Calculated properties

Formula	Space group	Case	Functional	Remark	Height of the crossing point above the initial-state minimum in the configuration coordinate diagram, hole capture at q = -1 [eV]
monoclinic HfO2	P21/c	S on O's site next to interstitial H, on the O site with 3 Hf neighbours at a mean 2.08 Å, net spin 1 μB at charge 0 and 0 μB at charge -1	HISS	one charge is never the lowest (negative U); the host also self-traps holes; from an extrapolated curve; such barriers missed their lab check, and real ones can be far lower	0.64